First-principles data

| Compound | Space group | Theory | ε∞ (r2SCAN) |
|---|---|---|---|
| Zn₃BeS₄ | No. 160 | r2SCAN meta-GGA | 5.30 |
| K2AgSb | Cmcm | r2SCAN meta-GGA | 6.48 |
| NbO(AsO4) | P21/c | r2SCAN meta-GGA | 4.00 |
| ZnBe₃Te₄ | No. 31 | r2SCAN meta-GGA | 7.09 |
| MgCu2AlSi3AsP8 | P-4 | r2SCAN meta-GGA | 11.79 |
| SrCa₄O₅ | No. 12 | r2SCAN meta-GGA | 3.53 |
| Be3WN4 | Pmn21 | r2SCAN meta-GGA | 5.86 |
| TlGa₂(BO₃)₃ | No. 165 | r2SCAN meta-GGA | 3.79 |
| Sc₃Ge₆SbTe₁₂ | No. 2 | r2SCAN meta-GGA | 21.56 |
| MgCdTe₂ | No. 122 | r2SCAN meta-GGA | 6.01 |
| elpasolite Cs₂NaScF₆ | - | r2SCAN meta-GGA | 2.29 |
| beta-magnesium pyrovanadate | - | r2SCAN meta-GGA | 3.76 |
| LiZn4AuSi4F30 | P-1 | r2SCAN meta-GGA | 2.54 |
| Pb₂ZnSeF₄ | No. 44 | r2SCAN meta-GGA | 4.10 |
| LiTlZn₂O₄ | No. 31 | r2SCAN meta-GGA | 5.27 |
| TaIrGe | F-43m | r2SCAN meta-GGA | 16.47 |